Calculated properties

## InPtTa6 (Pm-3)
DFT-r2SCAN results
unscreened plasma energy of free electrons: 3.46 eV
lowest plasmon: 20.36 eV
plasmonic quality −ε1/ε2 at 633 nm: 0.10
sunlight absorbed by an opaque piece: 37 %
daylight through a 10 nm film: 15 %
mean interband ε2 from 800 to 2500 nm: 44

## ScSrLiS3 (P21/m)
DFT-r2SCAN results
electrons per atom (filled shells, Sc 3d): 1.6
electrons per atom (filled shells, S 3p): 5.1
band centre from the valence band top (filled shells, S 3p): -1.87 eV